Compound & Symmetry & System & Theory & Result \\
\hline
Ir7Pt & #225 & - & OFR2 & N(E) within ~0.4 eV of EF 1.105 states/eV per atom \\
AgSn2Sb & #166 & Bi_Sn defect, 1 in 14 & BEEF-vdW & N(E) within ~0.4 eV of EF 0.455 states/eV per atom \\
LaV6Sn6 & P6/mmm & - & r2SCAN meta-GGA & N(E) within ~0.4 eV of EF 0.608 states/eV per atom; Voigt–Reuss–Hill shear modulus 84.72 GPa; Young's modulus E in the Hill approximation 207.4 GPa; C11 236.2 GPa; C12 71.82 GPa; C13 60.32 GPa \\
α-tin(II) oxide & #129 & Sb_Sn defect, 12.5% Sb & r²SCAN+D3(BJ) & N(E) within ~0.4 eV of EF 0.119 states/eV per atom \\